DFT results

At the BEEF-vdW on rev-vdW-DF2 geometries level, an ordered monolayer of the carboxylic acid C12H24O3 (R-COOH → RCOO* + H*, R = 11-hydroxyundecyl, H* on a surface anion) on clean AlN(10-10) surface (2-molecule cell, 4.32 molecules/nm²) (remark: not checked against measurements) shows an energy change per molecule on reaction of the gas with the uncoated surface (negative if energy is released) of -4.55 eV.
At the r²SCAN+rVV10 on rev-vdW-DF2 geometries level, an ordered monolayer of the thiol C12H23F3S (R-SH → RS* + H*, R = 12,12,12-trifluorododecyl, H* on a surface anion) on bare wurtzite ZnO(10-10) (3.98 molecules per nm², 2 per cell) (remark: not checked against measurements) shows an energy change per molecule on reaction of the gas with the uncoated surface (negative if energy is released) of -2.99 eV.
According to optB88-vdW on rev-vdW-DF2 geometries, an ordered monolayer of the amine C4H11N (R-NH2 → RNH2*, R = butyl) on bare Ti(0001) (5.39 molecules per nm², 2 per cell) (remark: not checked against measurements; r2SCAN+rVV10's magnetism here may be an artefact; without spin, though the layer may be magnetic) has an energy change per molecule on reaction of the gas with the uncoated surface (negative if energy is released) of -1.39 eV.
At the optB88-vdW on rev-vdW-DF2 geometries level, an ordered monolayer of the alkyne C10H18 (R-C≡CH → RCC* + ½ H2, R = octyl) on bare (111)-oriented rhodium surface (2-molecule cell, 4.6 molecules/nm²) (remark: not checked against measurements) shows an energy change per molecule on reaction of the gas with the uncoated surface (negative if energy is released) of -2.73 eV.
At the rev-vdW-DF2 level, an ordered monolayer of the phosphonic acid C11H26NO3P (R-PO(OH)2 → RPO3H* + ½ H2, R = 11-aminoundecyl) on bare (111)-oriented platinum surface (1-molecule cell, 5 molecules/nm²) (remark: not checked against measurements; includes a rearrangement of the surface) shows an energy change per molecule on reaction of the gas with the uncoated surface (negative if energy is released) of -1.73 eV and an areal reaction energy ΔE/A (uncoated surface and gas as reference, ΔE < 0 favorable) of -8.6 eV/nm².
According to BEEF-vdW on rev-vdW-DF2 geometries, an ordered monolayer of the phosphonic acid C4H11O3P (R-PO(OH)2 → RPO3H* + H*, R = butyl, H* on a surface anion) on bare tetragonal SrTiO3(001), TiO2-ended (1-molecule cell, 3.3 molecules/nm²) (remark: not checked against measurements) has an energy change per molecule on reaction of the gas with the uncoated surface (negative if energy is released) of -2.90 eV.
According to r²SCAN+rVV10 on rev-vdW-DF2 geometries, an ordered monolayer of the alkene C12H7F17 (Ge-H* + R-CH=CH2 → Ge-CH2CH2R*, R = 1H,1H,2H,2H-perfluorodecyl) on H-terminated Ge(111) (one H per surface Ge atom) (2-molecule cell, 2.89 molecules/nm²) (remark: not checked against measurements) has an energy change per molecule on reaction of the gas with the uncoated surface (negative if energy is released) of -2.24 eV.
According to BEEF-vdW on rev-vdW-DF2 geometries, an ordered monolayer of the phosphonic acid C18H39O3P (R-PO(OH)2 → RPO3* + H2, R = octadecyl) on bare (111)-oriented gold surface (1-molecule cell, 4.58 molecules/nm²) (remark: not checked against measurements; without the herringbone reconstruction) has an energy change per molecule on reaction of the gas with the uncoated surface (negative if energy is released) of 0.68 eV and a work function of the bare surface of 5.33 eV.
At the r²SCAN+rVV10 on rev-vdW-DF2 geometries level, an ordered monolayer of the phosphonic acid C11H23O3P (R-PO(OH)2 → RPO3H* + H*, R = undec-10-enyl, H* on a surface anion) on bare m-HfO2(001) surface (1-molecule cell, 3.79 molecules/nm²) (remark: not checked against measurements; the surface may rebuild to a lower form; includes a rearrangement of the surface) shows an energy change per molecule on reaction of the gas with the uncoated surface (negative if energy is released) of -4.64 eV.
At the r²SCAN+rVV10 on rev-vdW-DF2 geometries level, an ordered monolayer of the phosphonic acid C12H27O3P (R-PO(OH)2 → RPO3H* + ½ H2, R = dodecyl) on clean NiAl(110) surface (1-molecule cell, 4.33 molecules/nm²) (remark: not checked against measurements) shows an energy change per molecule on reaction of the gas with the uncoated surface (negative if energy is released) of -3.32 eV and a work function of the bare surface of 4.90 eV.
At the optB88-vdW on rev-vdW-DF2 geometries level, an ordered monolayer of the thiol C6HF5S (R-SH → RS* + H*, R = pentafluorophenyl, H* on a surface anion) on bare m-WO3(001) surface (1-molecule cell, 1.84 molecules/nm²) (remark: not checked against measurements; protons moved, so the layer isn't quite the equation's product) shows an energy change per molecule on reaction of the gas with the uncoated surface (negative if energy is released) of -1.14 eV.
At the r²SCAN+rVV10 on rev-vdW-DF2 geometries level, an ordered monolayer of the amine C18H39N (R-NH2 → RNH2*, R = octadecyl) on uncovered β-Mo2N (001) surface (1-molecule cell, 5.54 molecules/nm²) (remark: not checked against measurements; r2SCAN+rVV10's magnetism here may be an artefact; the uncoated surface has a lower, rebuilt form) shows an energy change per molecule on reaction of the gas with the uncoated surface (negative if energy is released) of -2.54 eV.